Calculations on the complex of Cl with a Ge dangling bond (three Ge neighbors) in the vicinity of the Ge(001)/GeO2 interface (1.5 Å from interface 2 on the Ge side) with r2SCAN (remark: one site in one model; shallow levels aren't counted; a lower structure may be missing) yield a stable charge q for EV ≤ EF ≤ EC of Ge of 0.00 e.